Calculated properties

tetragonal Bi2 Ga2 In1 P1 (No. 119), under uniaxial strain of +2% in the [100] direction, other dimensions fixed / PBEsol / DOS near E_F (about ±0.2 eV) 0.158 states/eV per atom / strain energy E_s 2.233 meV/atom / uniaxial stress σ (positive in tension) 1.327 GPa
tetragonal Cu2 Ni1 Zn1 (No. 123) / PBE / DOS near E_F (about ±0.2 eV) 0.286 states/eV per atom / mean Fermi speed 6.273 10⁵ m/s